compound  system  functional  DOS within ~0.4 eV of E_F [states/eV per atom]
ZnO  2D sheet, at the lattice parameters of NiO  LDA  0.163